First-principles data

| Crystal | System | Method | Remark | Segregation energy relative to an interstitial site in bulk Ru (negative = favorable segregation) [eV] |
|---|---|---|---|---|
| N impurity at the (11-22) symmetric tilt boundary with [1-100] tilt axis in hexagonal close-packed Ru | lowest-energy interstitial site, one solute atom per 0.95 nm² | DFT (r2SCAN) | this method missed its lab check | -0.66 |